{"formula": "orthorhombic NbO8TlV2", "sg": "#62", "xc": "r2SCAN", "modulus of rigidity [GPa]": 16.6, "tensile modulus [GPa]": 41.6, "Poisson ratio": 0.25, "D_calc [g/cm3]": 4.64, "bulk modulus under hydrostatic loading [GPa]": 22.7, "elastic anisotropy (universal index)": 2.8}
{"formula": "orthorhombic GaBO3 (gallium borate)", "sg": "#62", "xc": "r2SCAN", "modulus of rigidity [GPa]": 99.6, "tensile modulus [GPa]": 257, "Poisson ratio": 0.29, "D_calc [g/cm3]": 4.83, "bulk modulus under hydrostatic loading [GPa]": 201, "elastic anisotropy (universal index)": 0.16}
{"formula": "hexagonal GaGeYb", "sg": "#194", "xc": "r2SCAN", "modulus of rigidity [GPa]": 37.0, "tensile modulus [GPa]": 92.1, "Poisson ratio": 0.24, "D_calc [g/cm3]": 8.31, "bulk modulus under hydrostatic loading [GPa]": 54.0, "elastic anisotropy (universal index)": 1.6}
{"formula": "orthorhombic GeNSc3", "sg": "#63", "xc": "r2SCAN", "modulus of rigidity [GPa]": 81.2, "tensile modulus [GPa]": 197, "Poisson ratio": 0.21, "D_calc [g/cm3]": 4.40, "bulk modulus under hydrostatic loading [GPa]": 113, "elastic anisotropy (universal index)": 0.15}
{"formula": "YSc2NiCu2Al3", "sg": "Amm2", "xc": "r2SCAN", "modulus of rigidity [GPa]": 46.9, "tensile modulus [GPa]": 122, "Poisson ratio": 0.30, "D_calc [g/cm3]": 4.79, "bulk modulus under hydrostatic loading [GPa]": 100, "elastic anisotropy (universal index)": 1.0}
{"formula": "tetragonal BiSn2Sr2", "sg": "#127", "xc": "r2SCAN+rVV10", "modulus of rigidity [GPa]": 19.0, "tensile modulus [GPa]": 49.3, "Poisson ratio": 0.30, "D_calc [g/cm3]": 6.24, "bulk modulus under hydrostatic loading [GPa]": 40.9, "elastic anisotropy (universal index)": 1.8}
{"formula": "tetragonal MnP2RuY", "sg": "#119", "xc": "r2SCAN", "modulus of rigidity [GPa]": 79.0, "tensile modulus [GPa]": 200, "Poisson ratio": 0.26, "D_calc [g/cm3]": 6.62, "bulk modulus under hydrostatic loading [GPa]": 139, "elastic anisotropy (universal index)": 0.17}
{"formula": "tetragonal AsBa4Pt", "sg": "#140", "xc": "r2SCAN", "modulus of rigidity [GPa]": 9.3, "tensile modulus [GPa]": 24.8, "Poisson ratio": 0.34, "D_calc [g/cm3]": 5.70, "bulk modulus under hydrostatic loading [GPa]": 25.1, "elastic anisotropy (universal index)": 3.0}
{"formula": "tetragonal OSn2Zr6", "sg": "#128", "xc": "r2SCAN", "modulus of rigidity [GPa]": 25.5, "tensile modulus [GPa]": 71.7, "Poisson ratio": 0.40, "D_calc [g/cm3]": 7.36, "bulk modulus under hydrostatic loading [GPa]": 123, "elastic anisotropy (universal index)": 25}
{"formula": "ZrZn4", "sg": "Fm-3m", "xc": "r2SCAN", "modulus of rigidity [GPa]": 58.5, "tensile modulus [GPa]": 147, "Poisson ratio": 0.26, "D_calc [g/cm3]": 7.54, "bulk modulus under hydrostatic loading [GPa]": 101, "elastic anisotropy (universal index)": 0.89}
{"formula": "rhombohedral CuPt2Sn4", "sg": "#166", "xc": "r2SCAN", "modulus of rigidity [GPa]": 34.2, "tensile modulus [GPa]": 92.6, "Poisson ratio": 0.35, "D_calc [g/cm3]": 10.5, "bulk modulus under hydrostatic loading [GPa]": 104, "elastic anisotropy (universal index)": 0.30}
{"formula": "orthorhombic AuSe2Y3", "sg": "#71", "xc": "r2SCAN+rVV10", "modulus of rigidity [GPa]": 38.8, "tensile modulus [GPa]": 99.7, "Poisson ratio": 0.28, "D_calc [g/cm3]": 7.01, "bulk modulus under hydrostatic loading [GPa]": 77.2, "elastic anisotropy (universal index)": 1.1}